Calculations on NH2 adsorbed on Ir(211) precovered with 1.6 acac per nm² (1.82 nm² cell, acac: acetylacetonate) with RPBE//rev-vdW-DF2 (remark: the same calculation in rev-vdW-DF2 missed its lab check on clean surfaces; the layer has a lower arrangement that the search missed; the search may have missed a lower arrangement of the layer; the clean surface's cell may differ in width) yield an adsorption energy difference from the bare surface (positive if weaker) of 0.17 eV. Calculations on chd adsorbed on Ru(0001) precovered with 1.9 chd per nm² (1.59 nm² cell, chd: 1,3-cyclohexadiene) with rev-vdW-DF2 (remark: this method missed its lab check on clean surfaces; the clean surface's cell may differ in width) yield an adsorption energy difference from the bare surface (positive if weaker) of 0.49 eV. With RPBE//rev-vdW-DF2, we obtain for Al(CH3)3 adsorbed on Al-terminated γ-TiAl(110) precovered with 4.4 N(CH3)2 per nm² (1.37 nm² cell) (remark: the same calculation in rev-vdW-DF2 missed its lab check on clean surfaces; an adsorbed state may be short-lived; it may split as it lands; it binds differently on the clean surface) an adsorption energy difference from the bare surface (positive if weaker) of 0.33 eV. Calculations on NH<sub>2</sub> adsorbed on the (211) face of rhodium already covered with 1.7 cyclopentadienyl ligands per square nanometer (slab area 1.78 × 10⁻¹⁴ cm² per cell) with rev-vdW-DF2 (remark: this method missed its lab check on clean surfaces; the search may have missed a lower arrangement of the layer; the clean surface's cell may differ in width) yield an adsorption energy difference from the bare surface (positive if weaker) of 0.09 eV. With RPBE//rev-vdW-DF2, we obtain for SiH3Cl adsorbed on Si-terminated tetragonal MoSi2(112) precovered with 3.6 (Cp) per nm² (1.65 nm² cell) (remark: the same calculation in rev-vdW-DF2 missed its lab check on clean surfaces; the search may have missed a lower arrangement of the layer; the clean surface's cell may differ in width) an adsorption energy difference from the bare surface (positive if weaker) of 0.09 eV. Calculations on SiHCl<sub>2</sub> adsorbed on Co/Si-terminated CoSi(100) precovered with 1.9 (EtCp) per nm² (slab area 1.56 × 10⁻¹⁴ cm² per cell) with rev-vdW-DF2 (remark: this method missed its lab check on clean surfaces; the clean surface's cell may differ in width) yield an adsorption energy difference from the bare surface (positive if weaker) of 0.17 eV. With optB88-vdW//rev-vdW-DF2, we obtain for SiH3SiHSiH3 adsorbed on Si-terminated C54-TiSi2(111) precovered with 10.3 CH3 per nm² (1.36 nm² cell) (remark: the same calculation in rev-vdW-DF2 missed its lab check on clean surfaces; the surface itself rearranges; the layer has a lower arrangement that the search missed; may include a further rebuilding of the surface; it binds differently on the clean surface) an adsorption energy difference from the bare surface (positive if weaker) of 1.58 eV. Calculations on AlCl3 on Al/Ni-terminated NiAl(110) with preadsorbed acac (2.4 nm⁻²) (1.64 nm² cell, acac: acetylacetonate) with optB88-vdW//rev-vdW-DF2 (remark: the same calculation in rev-vdW-DF2 missed its lab check on clean surfaces; the clean surface's cell may differ in width) yield an adsorption energy difference from the bare surface (positive if weaker) of -0.17 eV. With rev-vdW-DF2, we obtain for WOCl4 adsorbed on Si-terminated tetragonal WSi2(112) precovered with 3.2 N(CH3)2 per nm² (1.24 nm² cell) (remark: this method missed its lab check on clean surfaces; an adsorbed state may be short-lived) an adsorption energy difference from the bare surface (positive if weaker) of 0.13 eV. With rev-vdW-DF2, we obtain for H-precovered (19.2 nm⁻²), Al-terminated θ-CuAl<sub>2</sub>(001) with adsorbed HCl (slab area 1.46 × 10⁻¹⁴ cm² per cell) (remark: this method missed its lab check on clean surfaces; an adsorbed state may be short-lived) an adsorption energy difference from the bare surface (positive if weaker) of 0.07 eV. With optB88-vdW//rev-vdW-DF2, we obtain for Si<sub>3</sub>H<sub>8</sub> on IrSi(011) (axes b < a < c), Si termination, precovered with 8.9 Cl per nm² (slab area 1.57 × 10⁻¹⁴ cm² per cell) (remark: the same calculation in rev-vdW-DF2 missed its lab check on clean surfaces; an adsorbed state may be short-lived; it may split as it lands; it binds differently on the clean surface) an adsorption energy difference from the bare surface (positive if weaker) of 0.07 eV. With RPBE//rev-vdW-DF2, we obtain for Ni(iPr-amd)2 adsorbed on Ni/Si-terminated NiSi(111) precovered with 7.8 Ni per nm² (1.54 nm² cell, iPr-amd: N,N'-diisopropylacetamidinate) (remark: the same calculation in rev-vdW-DF2 missed its lab check on clean surfaces; the surface itself rearranges; close to its periodic image, so may depend on the cell's size; it binds differently on the clean surface) an adsorption energy difference from the bare surface (positive if weaker) of -0.42 eV. Calculations on atomic N adsorbed on Mo(110) precovered with 2.3 (Cp) per nm² (1.75 nm² cell) with r²SCAN+rVV10//rev-vdW-DF2 (remark: the same calculation in rev-vdW-DF2 missed its lab check on clean surfaces; the clean surface's cell may differ in width) yield an adsorption energy difference from the bare surface (positive if weaker) of -0.16 eV. With RPBE//rev-vdW-DF2, we obtain for SiHCl<sub>2</sub> adsorbed on Si-terminated MnP-type RhSi(011) (axes b < a < c) precovered with 12.6 Si per nm² (slab area 1.58 × 10⁻¹⁴ cm² per cell) (remark: the same calculation in rev-vdW-DF2 missed its lab check on clean surfaces; an adsorbed state may be short-lived; the search may have missed a lower arrangement of the layer) an adsorption energy difference from the bare surface (positive if weaker) of 0.38 eV. Calculations on AlH(CH<sub>3</sub>) adsorbed on the CO-precovered Al-terminated RuAl(100) surface (11.2 CO/nm²) (slab area 1.07 × 10⁻¹⁴ cm² per cell) with r²SCAN+rVV10//rev-vdW-DF2 (remark: the same calculation in rev-vdW-DF2 missed its lab check on clean surfaces; the layer rearranges into a higher form than its reference, and a lower one may exist; an adsorbed state may be short-lived; it binds differently on the clean surface) yield an adsorption energy difference from the bare surface (positive if weaker) of 0.66 eV. With rev-vdW-DF2, we obtain for Ru(CO)4 adsorbed on Ru/Si-terminated CsCl-type RuSi(110) precovered with 6.2 CH3 per nm² (slab area 0.97 × 10⁻¹⁴ cm² per cell) (remark: this method missed its lab check on clean surfaces; the surface itself rearranges; an adsorbed state may be short-lived; it may split as it lands) an adsorption energy difference from the bare surface (positive if weaker) of 0.81 eV. Calculations on SiH<sub>3</sub>N(CH<sub>3</sub>)<sub>2</sub> adsorbed on the N(CH<sub>3</sub>)<sub>2</sub>-precovered Si-terminated NiSi<sub>2</sub>(111) surface (3.5 N(CH<sub>3</sub>)<sub>2</sub>/nm²) (slab area 1.15 × 10⁻¹⁴ cm² per cell) with optB88-vdW//rev-vdW-DF2 (remark: the same calculation in rev-vdW-DF2 missed its lab check on clean surfaces; it binds differently on the clean surface) yield an adsorption energy difference from the bare surface (positive if weaker) of 0.33 eV. With r²SCAN+rVV10//rev-vdW-DF2, we obtain for Si<sub>3</sub>H<sub>8</sub>* on Si-terminated NbSi<sub>2</sub>(10-12) precovered with 13.7 Si*/nm² (slab area 1.53 × 10⁻¹⁴ cm² per cell) (remark: the same calculation in rev-vdW-DF2 missed its lab check on clean surfaces; an adsorbed state may be short-lived; it may split as it lands; the layer has a lower arrangement that the search missed; it binds differently on the clean surface) an adsorption energy difference from the bare surface (positive if weaker) of 1.04 eV. Calculations on AlH(CH<sub>3</sub>)<sub>2</sub> adsorbed on the Al/Sc-terminated (111) surface of Al<sub>3</sub>Sc at an acetylacetonate precoverage of 2.5 nm⁻² (2.03 nm² cell, acac: acetylacetonate) with optB88-vdW//rev-vdW-DF2 (remark: the same calculation in rev-vdW-DF2 missed its lab check on clean surfaces; an adsorbed state may be short-lived; the clean surface's cell may differ in width) yield an adsorption energy difference from the bare surface (positive if weaker) of 0.15 eV. With rev-vdW-DF2, we obtain for AlH(CH<sub>3</sub>)<sub>2</sub> adsorbed on an aluminum-terminated Al<sub>3</sub>Ti(110) slab precovered with 10.0 chlorine atoms per nm² (slab area 1.4 × 10⁻¹⁴ cm² per cell) (remark: this method missed its lab check on clean surfaces; the surface itself rearranges; an adsorbed state may be short-lived; the layer has a lower arrangement that the search missed; may include a further rebuilding of the surface; it binds differently on the clean surface) an adsorption energy difference from the bare surface (positive if weaker) of 0.11 eV. Calculations on SiH<sub>4</sub> adsorbed on a silicon-terminated TaSi<sub>2</sub>(10-12) slab precovered with 6.5 iodine atoms per nm² (slab area 1.53 × 10⁻¹⁴ cm² per cell) with RPBE//rev-vdW-DF2 (remark: the same calculation in rev-vdW-DF2 missed its lab check on clean surfaces; the surface itself rearranges; an adsorbed state may be short-lived; the search may have missed a lower arrangement of the layer; the clean surface was searched harder than the layer; it binds differently on the clean surface) yield an adsorption energy difference from the bare surface (positive if weaker) of 0.25 eV. Calculations on Si<sub>2</sub>H<sub>6</sub> adsorbed on a silicon-terminated Mo<sub>3</sub>Si(110) slab precovered with 7.4 bromine atoms per nm² (slab area 1.35 × 10⁻¹⁴ cm² per cell) with RPBE//rev-vdW-DF2 (remark: the same calculation in rev-vdW-DF2 missed its lab check on clean surfaces; an adsorbate has partly split; it binds differently on the clean surface) yield an adsorption energy difference from the bare surface (positive if weaker) of 1.00 eV. Calculations on SiCl<sub>4</sub>* on Si-precovered Ni-terminated δ-Ni<sub>2</sub>Si(100) (cell axes ordered b < a < c, 15.3 Si per nm²) (slab area 1.05 × 10⁻¹⁴ cm² per cell) with rev-vdW-DF2 (remark: this method missed its lab check on clean surfaces; it binds differently on the clean surface) yield an adsorption energy difference from the bare surface (positive if weaker) of 0.48 eV. Calculations on PtCl2(CO)2 on Si-terminated PtSi(011) (cell axes b < a < c) pre-covered with 15.8 Si/nm² (1.58 nm² cell) with r²SCAN+rVV10//rev-vdW-DF2 (remark: the same calculation in rev-vdW-DF2 missed its lab check on clean surfaces; the surface itself rearranges; an adsorbed state may be short-lived; a pose with a barely broken bond is lower; it may split as it lands; the search may have missed a lower arrangement of the layer; the clean surface was searched harder than the layer) yield an adsorption energy difference from the bare surface (positive if weaker) of 0.69 eV.